formula & space group & case & theory & calculated E$_g$ [eV] \\
\hline
Hf$_8$Co$_4$Sn$_3$Sb (hafnium cobalt tin antimonide) & Cm, monoclinic & - & HSEsol & 0.0 \\
Hf$_2$ZrTiSe$_8$ (hafnium zirconium titanium selenide) & C2/m, monoclinic & 2D sheet, 3 layers thick & HSE06+D3 & 0.8 \\